Computed values

monoclinic HfO2 (space group P21/c), Ca on Hf's site next to N on O's site, charge +1, spin 1, on the O site with 3 Hf at a mean 2.08 Å, about C1 symmetry
functional: DD-PBE0 on HSE06 geometries
combined contribution of all calcium atoms to the net spin magnetisation: 0.02 electrons
combined contribution of all hafnium atoms to the net spin magnetisation: 0.04 electrons
combined contribution of all nitrogen atoms to the net spin magnetisation: 1.32 electrons
combined contribution of all oxygen atoms to the net spin magnetisation: 0.62 electrons

monoclinic ZrO2, point defect Ca_Zr, -1 charge state, S = 1/2, symmetry close to C1
functional: r²SCAN on HSE06 geometries
remark: this charge is never the stable one
combined contribution of all calcium atoms to the net spin magnetisation: 0.00 electrons
combined contribution of all oxygen atoms to the net spin magnetisation: 1.04 electrons
combined contribution of all zirconium atoms to the net spin magnetisation: -0.04 electrons